{"compound": "CuFeRhO4", "space_group": "P4122", "method": "r2SCAN+U", "formation energy per atom [eV atom⁻¹]": -1.2}
{"compound": "V4Mn2Ge3C3", "space_group": "C2/c, No. 15", "method": "r2SCAN", "V–C nearest-neighbor distance [Å]": 2.00, "Mn–C nearest-neighbor distance [Å]": 2.07, "Mn–Ge nearest-neighbor distance [Å]": 2.60}
{"compound": "FeRh2Pd", "space_group": "P4/mmm, No. 123", "method": "r2SCAN", "formation energy per atom [eV atom⁻¹]": 0.0}
{"compound": "Ca2TiVO6", "space_group": "C2/m, No. 12", "method": "r2SCAN+U", "principal EFG component V_zz at the Ca site [×10²¹ V/m²]": -1.88, "EFG asymmetry (Ca)": 0.21, "absolute value of eQV_zz/h at the calcium nucleus [MHz]": 1.86, "maximum calcium nuclear quadrupole resonance (NQR) frequency [MHz]": 0.396, "principal EFG component V_zz at the Ti site [×10²¹ V/m²]": 2.89, "EFG asymmetry (Ti)": 0.34}
{"compound": "Na2Sc2MoO6", "space_group": "C2/m, No. 12", "method": "r2SCAN+U", "electron mass 6° off the [101] direction [m_0]": 2.6, "m_e* along b [m_0]": 3.0, "electron mass 3° off the [10−1] direction [m_0]": 8.5}
{"compound": "Ca2Ag5Al5", "space_group": "Pmmm", "method": "r2SCAN", "Ag–Al nearest-neighbor distance [Å]": 2.68, "Ca–Ag nearest-neighbor distance [Å]": 3.08}
{"compound": "ordered BaAg3In0.5Al0.5", "space_group": "C2/m, No. 12", "method": "r2SCAN", "Ag–Al nearest-neighbor distance [Å]": 2.59, "Ag–In nearest-neighbor distance [Å]": 2.77, "Ba–Ag nearest-neighbor distance [Å]": 3.48}
{"compound": "Nb5Ir4Au", "space_group": "P4/mmm, No. 123", "method": "r2SCAN", "ρλ product along the least favorable axis [×10⁻¹⁶ Ω m²]": 14.3}